First-principles data

PBE+D3 run on GaSb (gallium(III) antimonide) finished: bulk modulus = 51 GPa [lab value: bulk modulus 57 GPa (zincblende)]